Task: estimate the DFT-r2SCAN result for rock-salt SnAs (Fm-3m).
Answer: volumetric mass density 6.76 g/cm³ and DOS at the Fermi level 0.31 per eV per atom

Task: estimate the DFT-HSE06 result for NaCl-type scandium monoarsenide.
Answer: magnetic moment 0.00 μB/atom

Task: estimate the G0W0 with spin-orbit coupling result for tantalum oxide phosphate (Imm2).
Answer: calculated VBM–CBM gap 5.72 eV

Task: estimate the DFT-r2SCAN result for H1 Mn1 Pd2 (I-4m2).
Answer: magnetic moment 0.00 μB/atom